Computed values

r²SCAN run on rhombohedral KPt₂S₃ (R3̄m), neutral native Pt interstitial (Ptᵢ), 24-atom cell, μ_i = μ_i(pure element) finished: defect formation energy = 0.86 eV
r²SCAN run on orthorhombic ordered Ge₀.₆₂₅Si₀.₃₇₅ (Pmm2), neutral native Si interstitial (Siᵢ), Si-rich limit, 32-atom supercell finished: defect formation energy = 4.54 eV